orthorhombic SnGeSi₂O₈ (Cmm2, #35), -1% uniaxial strain along [100] by HSE06@PBE => theoretical min. direct gap 4.046 eV